First-principles data

Within HSE06, amorphous Ge₁₈Si₆Te₃₀.₄Se₄₅.₆ (remark: a learned potential made the glass) is found to have a calculated bandgap energy with band tails omitted of 1.88 eV.
Within HSE06, amorphous Ge₃₀As₂₇S₄₃ (remark: a learned potential made the glass) is found to have a calculated bandgap energy with band tails omitted of 2.24 eV.